WC run on tetragonal perovskite BaTiO₃, (100) plane strained biaxially by +1%, remaining dimensions unchanged finished: ΔE vs. the undeformed cell = 2.468 meV/atom, average in-plane stress (σxx + σyy)/2 (tensile > 0) = 2.939 GPa